According to HSE06 hybrid DFT, a sheet of ordered W0.5Mo0.5S1.75Se0.25 (+2% biaxial strain in its plane) has a calculated electronic band gap of 1.79 eV.
At the HSE06 hybrid DFT level, a sheet of BiCl3 (+0.8% uniaxial strain in its plane, at right angles to a shortest lattice vector) shows a calculated smallest valence-to-conduction band gap at the same k-point of 4.292 eV.
At the DFT (PBEsol) level, SiCO4 [P2] (-1.2% biaxial strain in the (010) plane) shows an effective mass of electrons of 0.57 m₀.
According to DFT-LDA, TiTaO4 [#65] has a volume of 10.8 Å^3/atom.
At the DFT (PBE) level, LaYNi10 [#47] shows a ΔEf of -0.30 eV/atom.
At the DFT (PBEsol) level, SrSb2Ta2O9 [#139] (at 4 GPa) shows a volume of 12.5 Å^3/atom.
At the WC level, fcc YH2 shows a calculated electronic band gap of 0.00 eV.
At the DFT (PBEsol) level, wurtzite ZnS [P63mc] (+1.5% biaxial strain in the (10-10) plane, other dimensions held) shows a lowest ω_opt(Γ) (< 0 if imaginary) of 71.39 cm-1, an average ε∞ of 6.008 and a zero-frequency electronic refractive index (directional average) of 2.451. In the lab, unstrained ZnS (phase not stated) shows a refractive index of 2.356 (Ag-activated). In the lab, unstrained ZnS (zincblende, F-43m) shows an electronic permittivity of 5.